Computed values

PET-OMAD-S (machine-learned potential) predicts that BiLa₃S₂ (space group P3̄m1, No. 164) has an elastic modulus C44 of 45.33 GPa, a polycrystalline Poisson's ratio ν (Hill average) of 0.341, a polycrystalline longitudinal sound velocity of 3.740 km s⁻¹, a v_t (polycrystal) of 1.837 km s⁻¹ and a Debye temperature from elastic constants of 202.4 K.
AM05 gives a C-on-N substitution (site 2 of 2) in N₃Ti₄Zn (space group P6₃/mmc, No. 194) (16.7% C doping) a density of states within about 0.4 eV of the Fermi energy of 0.506 states/eV per atom.
DD-PBE0 gives a Zn-on-Al substitution (site 2 of 4) in ordered AlTe₀.₅Se₀.₅ (space group P3m1, No. 156) (sublattice concentration 1/16) a calculated largest energy gap near the Fermi level of 0.942 eV and a calculated highest occupied to lowest unoccupied eigenvalue gap of 0.000 eV.
HSE06 predicts that a neutral Cd vacancy defect (next to 1 S and 3 Se) in CdMgSSe (space group Pm, No. 6) (32-atom supercell, referenced to the pure elements) has an E_form of 3.85 eV.
PET-OMAD-S (machine-learned potential) predicts that the (100) surface plane of PdSb₂Zr (space group P4/nmm, No. 129) (4.2 Å slab) has a surface formation energy of 0.79 J m⁻².
SCAN predicts that the (010) surface plane of Ag₂SiTe₃ (space group Imm2, No. 44) (6.5 Å slab) has an electron work function of 4.78 eV.
PBEsol predicts that Mn₄V₃W (space group Pmmm, No. 47) has an atomic volume of 12.0 Å³/atom.
PET-OMAD-S+D3(BJ) (machine-learned potential) predicts that a sheet of Bi5SbSe3Te6 (space group Cm) (1 layer) has an energy of cleavage of 0.67 J m⁻².
PBEsol predicts that the (100) surface plane of AsBaBiCu (space group P4/nmm, No. 129) (10.9 Å slab) has a density of states within about 0.2 eV of the Fermi energy of 0.720 states/eV per atom.
HSE06 predicts that neutral antisite Cu on the Al sublattice (next to 10 Al and 2 Cu) in Al₇Cu (space group Fm3̄m, No. 225) (64-atom supercell) has a density of states within about 0.4 eV of the Fermi energy of 0.319 states/eV per atom.
PBEsol gives the (001) surface plane of Ge₄Ni₃ (space group C2/m, No. 12) (14.0 Å slab) an electron work function of 4.53 eV.
PBEsol gives Ga₂InO₆Sc (space group C2/c, No. 15) an atomic volume of 12.0 Å³/atom.